First-principles data

* non-crystalline In-Zn oxide of metal composition In:Zn = 5:1, In atom (bonded to 5 O at 2.09 to 2.22 Å) (the higher in coupling of 2 such), defect-free, melt-quenched sample 6: HSE06 on r²SCAN geometries (remark: such values missed their lab check, which had only other elements; a learned potential made the glass) ¹¹⁵In nuclear quadrupole coupling constant (C_Q) 253 MHz